Computed values

Ru3Ti2Hf (No. 164) / r2SCAN / volume 15.3 Å³ per atom
InZnS2Cl (No. 82) / HSE06 / magnetic moment 0.00 μB per atom
Ti15Gd15NaPO48 (No. 1) / r²SCAN+U / shear modulus 74 GPa / Young's modulus 193 GPa
CuPdSc3 (105) (No. 129) / r2SCAN / surface energy 1.27 J/m²